Simulation summary

compound	symmetry	system	method	WF [eV]
tetragonal In₂TeS₄	No. 87	(100) surface plane, 3.6 Å slab	HLE17	7.58
tetragonal CaCuAl	No. 139	(100) surface plane, 6.5 Å slab	DFT-PBEsol	3.36
hexagonal V₄GeSiN₂	No. 187	(112̄0) surface plane, 7.3 Å slab	DFT-r2SCAN	4.16
Co₅Pt₆Cu	-	(010)-oriented film, ~11 Å thick ({110} of the parent tetragonal lattice), outermost Co replaced by Ir	optB88-vdW	5.73
La2Rh2In	P4/mbm	(100) surface, 7.6 Å film	MS-B86bl	1.98
rhombohedral PtPd₃Bi₈	No. 148	(0001) surface plane, 11.7 Å slab	optB86b-vdW	4.02
hexagonal Ti₂PBi	No. 194	(112̄0) surface plane, 5.4 Å slab	DFT-PBEsol	4.26
orthorhombic In₃AsS₂	No. 71	(001) surface plane, 11.9 Å slab	DFT (LDA)	4.66
BaAsF	C2/m	(010) surface, 4.5 Å film	rev-vdW-DF2	2.89
monoclinic Ti₂TaMo₆	No. 12	(010) surface plane, 19.8 Å slab	DFT-PBEsol	4.78
Sc5Co2In4	Pbam	(100) surface, 3.7 Å film	DFT-PBEsol	3.32
monoclinic HfNbTi₂C₄	No. 8	(010) surface plane, 7.8 Å slab	DFT-PBEsol	3.86